Task: estimate the DFT (PBEsol) result for MnTaO4 (P2/c).
Answer: mean distance from the Mn site to its 6 nearest neighbours 1.998 Å

Task: estimate the r2SCAN+D3(BJ) result for MnNbS4 (P2/m).
Answer: mean distance from the Mn site to its 6 nearest neighbours 2.397 Å

Task: estimate the r2SCAN meta-GGA result for monoclinic MgMn2O3 (C2/m).
Answer: mean distance from the Mn site to its 6 nearest neighbours 2.213 Å